DFT results

* YAlTe3 [Ama2]: DFT-r2SCAN lattice mismatch strain on 4H-SiC(0001) (best simple match) 24.3 %